{"formula": "trigonal MgZn2N2", "sg": "P-3m1, trigonal", "xc": "DFT (r2SCAN)", "computed minimum direct band gap [eV]": 0.558}
{"formula": "tetragonal Ca2ZrSnO6", "sg": "P4/mmm, tetragonal", "case": "on the lattice of Pb2ZrSnO6", "xc": "SCAN", "computed minimum direct band gap [eV]": 3.207}
{"formula": "rock-salt CaS", "sg": "Fm-3m, cubic", "case": "+6.75% shear strain between [110] and [001]", "xc": "GW (G0W0@PBE)", "computed minimum direct band gap [eV]": 4.858, "observed": "unstrained CaS (Fm-3m): smallest direct gap 5.3 eV"}
{"formula": "monoclinic ordered Hf0.5Zr0.5O2", "sg": "P2_1/c, monoclinic", "xc": "HSE06@PBE", "computed minimum direct band gap [eV]": 5.691}
{"formula": "rhombohedral ordered Sc0.8In0.2N", "sg": "R-3m, rhombohedral", "case": "+2% biaxial strain in the (0001) plane", "xc": "DFT (r2SCAN)", "computed minimum direct band gap [eV]": 1.924}
{"formula": "orthorhombic ordered Sn0.5Ge0.5O2", "sg": "Cmmm, orthorhombic", "case": "+3% uniaxial strain along [001], other dimensions held", "xc": "HSEsol", "computed minimum direct band gap [eV]": 2.255}
{"formula": "SiZr2GeO8", "sg": "Pmm2", "xc": "HSE06@PBE", "computed minimum direct band gap [eV]": 3.215}
{"formula": "hexagonal ordered W0.25Mo0.75Se2", "sg": "P-6m2, hexagonal", "case": "-1% uniaxial strain along [1-100]", "xc": "HSE06@PBE", "computed minimum direct band gap [eV]": 2.035}